Simulation summary

Compound  System  Method  Remark  Average length of the bonds undergoing the stretching vibration [Å]  Longitudinal interatomic force constant (Cartesian IFC) of the bond [eV/Å²]  Share of the assigned vibration in the band [%]
a-SiO2 terminated by OH at an areal density of 4.1 nm⁻²  band of the Si-C stretch of CH2 bonded to C and Si (mixed with the skeletal bend at Si bonded to C, two Cl and O; one mode per cell) at the reacting site before the step O-H* + O-Si(nPr)Cl2* → (O)2Si(nPr)Cl* + HCl (earlier: Si(nPr)Cl3 binds at O-H and loses Cl as HCl), lateral cell size 1.5 nm²  r²SCAN+rVV10  one small patch, and a learned potential made the glass  1.841  15.6  50